{"formula": "the reaction MoOCl4* → MoCl4* + O* on Mo(110) precovered with 10.7 CO per nm²", "case": "1.12 nm² cell", "xc": "harmonic transition-state theory on r2SCAN+rVV10//rev-vdW-DF2", "remark": "the same calculation in rev-vdW-DF2 missed its lab check on clean surfaces' barriers; a pose with a barely broken bond is lower; an adsorbed state may be short-lived; it may split as it lands; the layer rearranges into a higher form than its reference, and a lower one may exist; only an estimate, as no saddle converged", "log10 k_f(200 °C) in s⁻¹": 13.0, "log10 k_f(300 °C) in s⁻¹": 13.1, "log10 k_f(400 °C) in s⁻¹": 13.1}
{"formula": "AlN (aluminum nitride)", "case": "(S_N–Hf_Al) defect complex, charge +1, spin 1/2, about Cs symmetry, nucleus: Hf with 4 N at 2.03 to 2.40 Å and 1 S at 2.41 Å, part of the defect and with the most spin", "xc": "PBEsol on HSE06 geometries", "remark": "hardly checked against measurements for such a metal; the orbital term is left out, and may be large; the isotropic part lacks core polarization", "A_iso(¹⁷⁷Hf) [MHz]": -21.1, "¹⁷⁷Hf anisotropic hyperfine parameter b (A∥ = a + 2b) [MHz]": -11.3}